Computed values

clean GaAs(111)A-2×2, neutral Sn atom on Ga's site, 1.66 nm² cell; r2SCAN+rVV10 (remark: this method missed its lab check); segregation energy from the fifth atomic layer to the top atomic layer (negative if favourable): -0.63 eV; segregation energy from the fifth atomic layer to the third atomic layer (negative if favourable): -0.20 eV
bare GaN(112̄0), neutral As atom on N's site, in-plane supercell area 1.14 nm²; RPBE//r2SCAN+rVV10 (remark: r2SCAN+rVV10 missed its lab check); segregation energy from the fifth atomic layer to the top atomic layer (negative if favourable): -3.57 eV; segregation energy from the fifth atomic layer to the second atomic layer (negative if favourable): -0.60 eV; segregation energy from the fifth atomic layer to the third atomic layer (negative if favourable): -0.33 eV; segregation energy from the fifth atomic layer to the fourth atomic layer (negative if favourable): -0.07 eV
bare AlN(112̄0), neutral B atom on Al's site, in-plane supercell area 1.07 nm²; ωB97M-V//r2SCAN+rVV10 (remark: r2SCAN+rVV10 missed its lab check); segregation energy from the fifth atomic layer to the top atomic layer (negative if favourable): -2.37 eV; segregation energy from the fifth atomic layer to the second atomic layer (negative if favourable): -0.29 eV; segregation energy from the fifth atomic layer to the third atomic layer (negative if favourable): -0.01 eV; segregation energy from the fifth atomic layer to the fourth atomic layer (negative if favourable): -0.08 eV